Calculated properties

| compound | symmetry | functional | result |
|---|---|---|---|
| NaGaOSe | Pmc2₁ | r²SCAN | electrons per atom (filled shells, Se 4p) 4.7; band centre from the valence band top (filled shells, Se 4p) -1.28 eV |
| CaLaPdGe₂ | C2/m | r²SCAN | electrons per atom (filled shells, La 5d) 2.1; band centre from the Fermi level (filled shells, La 5d) -2.25 eV; electrons per atom (filled shells, La 4f) 0.2; band centre from the Fermi level (filled shells, La 4f) -1.63 eV; electrons per atom (filled shells, Pd 4d) 9.3; band centre from the Fermi level (filled shells, Pd 4d) -3.17 eV |
| C16H16N2O10Zn | P1 | r2SCAN+rVV10 | electrons per atom (filled shells, N 2p) 3.0; band centre from the valence band top (filled shells, N 2p) -6.18 eV; electrons per atom (filled shells, H 1s) 0.6; band centre from the valence band top (filled shells, H 1s) -5.66 eV; electrons per atom (filled shells, Zn 3d) 9.9; band centre from the valence band top (filled shells, Zn 3d) -3.76 eV |
| MgGa₂Al₃ | C2/m | r²SCAN | electrons per atom (filled shells, Ga 4s) 1.3; band centre from the Fermi level (filled shells, Ga 4s) -5.89 eV; electrons per atom (filled shells, Ga 4p) 2.4; band centre from the Fermi level (filled shells, Ga 4p) -3.77 eV; electrons per atom (filled shells, Al 3p) 2.0; band centre from the Fermi level (filled shells, Al 3p) -4.43 eV |
| La₂Co₂SnC | Immm | r²SCAN | electrons per atom (filled shells, La 5d) 2.1; band centre from the Fermi level (filled shells, La 5d) -2.44 eV; electrons per atom (filled shells, La 4f) 0.2; band centre from the Fermi level (filled shells, La 4f) -1.82 eV; electrons per atom (filled shells, Co 3d) 7.8; band centre from the Fermi level (filled shells, Co 3d) -2.14 eV |
| C₁₈H₁₆ | P2₁/c | r2SCAN+rVV10 | electrons per atom (filled shells, C 2p) 3.1; band centre from the valence band top (filled shells, C 2p) -5.68 eV; electrons per atom (filled shells, H 1s) 0.7; band centre from the valence band top (filled shells, H 1s) -6.30 eV |
| Cs₂SnP₂Se₆ | P2₁/c | r2SCAN+rVV10 | electrons per atom (filled shells, Se 4p) 4.6; band centre from the valence band top (filled shells, Se 4p) -2.02 eV |
| Au₆Zn₅Sn | P2/m | r²SCAN | electrons per atom (filled shells, Au 5d) 9.8; band centre from the Fermi level (filled shells, Au 5d) -5.16 eV; electrons per atom (filled shells, Zn 3d) 10; band centre from the Fermi level (filled shells, Zn 3d) -7.98 eV; electrons per atom (filled shells, Sn 5s) 1.7; band centre from the Fermi level (filled shells, Sn 5s) -7.69 eV |
| PdAu₂Te₄ | Imma | r2SCAN+rVV10 | electrons per atom (filled shells, Te 5p) 4.2; band centre from the Fermi level (filled shells, Te 5p) -3.30 eV |
| CmTlPo₂ | R-3m | r2SCAN+rVV10 | electrons per atom (filled shells, Cm 6d) 1.9; band centre from the valence band top (filled shells, Cm 6d) -3.05 eV; electrons per atom (filled shells, Cm 5f) 7.1; band centre from the valence band top (filled shells, Cm 5f) -4.09 eV; electrons per atom (filled shells, Tl 6s) 1.9; band centre from the valence band top (filled shells, Tl 6s) -5.47 eV |
| BaScMgSn2 | I-4m2 | r²SCAN | electrons per atom (filled shells, Ba 5p) 6.0; band centre from the Fermi level (filled shells, Ba 5p) -13.92 eV; electrons per atom (filled shells, Sc 3d) 1.8; band centre from the Fermi level (filled shells, Sc 3d) -1.31 eV; electrons per atom (filled shells, Sn 5s) 1.6; band centre from the Fermi level (filled shells, Sn 5s) -7.37 eV |
| Mg₅CoO₆ | C2/m | r2SCAN+U | electrons per atom (filled shells, Co 3d) 7.2; band centre from the valence band top (filled shells, Co 3d) -2.46 eV; electrons per atom (filled shells, O 2p) 5.5; band centre from the valence band top (filled shells, O 2p) -2.78 eV |
| ZnCoTi(PO₄)₃ | R3c | r2SCAN+U | electrons per atom (filled shells, P 3p) 1.0; band centre from the valence band top (filled shells, P 3p) -5.26 eV; electrons per atom (filled shells, O 2p) 5.1; band centre from the valence band top (filled shells, O 2p) -3.05 eV |
| Na₃In₃RuO₈ | R-3m | r²SCAN | electrons per atom (filled shells, O 2p) 5.0; band centre from the valence band top (filled shells, O 2p) -3.75 eV |
| Rb₅EuMo₄O₁₆ | P2/m | r²SCAN | electrons per atom (filled shells, Mo 4d) 3.4; band centre from the valence band top (filled shells, Mo 4d) -3.41 eV; electrons per atom (filled shells, O 2p) 4.8; band centre from the valence band top (filled shells, O 2p) -1.75 eV |
| K₃AgPu₂S₆ | C2/m | r2SCAN+rVV10 | electrons per atom (filled shells, K 3p) 6.0; band centre from the valence band top (filled shells, K 3p) -13.38 eV; electrons per atom (filled shells, Ag 4d) 9.9; band centre from the valence band top (filled shells, Ag 4d) -2.78 eV; electrons per atom (filled shells, Pu 6d) 2.4; electrons per atom (filled shells, Pu 5f) 5.0 |
| KBrCl₂ | P2₁/c | r2SCAN+rVV10 | electrons per atom (filled shells, K 3p) 6.0; band centre from the valence band top (filled shells, K 3p) -11.56 eV; electrons per atom (filled shells, Br 4p) 4.9; band centre from the valence band top (filled shells, Br 4p) -1.85 eV; electrons per atom (filled shells, Cl 3p) 5.4; band centre from the valence band top (filled shells, Cl 3p) -1.58 eV |
| TlPb5Cl11 | C2/m | r2SCAN+rVV10 | electrons per atom (filled shells, Cl 3p) 5.5; band centre from the valence band top (filled shells, Cl 3p) -1.76 eV |
| La₁₀Re₂Br₁₅ | P-1 | r2SCAN+rVV10 | electrons per atom (filled shells, Br 4p) 5.3; band centre from the valence band top (filled shells, Br 4p) -5.07 eV |
| Ti₃WIr₂ | Cmmm | r²SCAN | electrons per atom (filled shells, Ti 3d) 2.8; band centre from the Fermi level (filled shells, Ti 3d) -2.64 eV; electrons per atom (filled shells, W 5d) 5.2; band centre from the Fermi level (filled shells, W 5d) -2.11 eV; electrons per atom (filled shells, Ir 5d) 7.9; band centre from the Fermi level (filled shells, Ir 5d) -3.87 eV |
| K3Lu(BO3)2 | Pnnm | r²SCAN | electrons per atom (filled shells, K 3p) 5.9; band centre from the valence band top (filled shells, K 3p) -12.34 eV; electrons per atom (filled shells, Lu 5d) 1.3; band centre from the valence band top (filled shells, Lu 5d) -3.28 eV; electrons per atom (filled shells, Lu 4f) 14; band centre from the valence band top (filled shells, Lu 4f) -2.11 eV |
| NbCoRu | P6₃/mmc | r²SCAN | electrons per atom (filled shells, Nb 4d) 4.2; band centre from the Fermi level (filled shells, Nb 4d) -2.90 eV; electrons per atom (filled shells, Co 3d) 7.9; band centre from the Fermi level (filled shells, Co 3d) -1.89 eV; electrons per atom (filled shells, Ru 4d) 7.3; band centre from the Fermi level (filled shells, Ru 4d) -2.76 eV |
| ErZnGa | P6₃mc | r²SCAN | electrons per atom (filled shells, Er 5d) 2.4; band centre from the Fermi level (filled shells, Er 5d) -2.49 eV; electrons per atom (filled shells, Zn 3d) 9.9; band centre from the Fermi level (filled shells, Zn 3d) -7.54 eV; electrons per atom (filled shells, Ga 4s) 1.2; band centre from the Fermi level (filled shells, Ga 4s) -6.75 eV |
| La₄Ag₃Zn₂ | P-3m1 | r²SCAN | electrons per atom (filled shells, Zn 3d) 9.9; band centre from the Fermi level (filled shells, Zn 3d) -7.32 eV |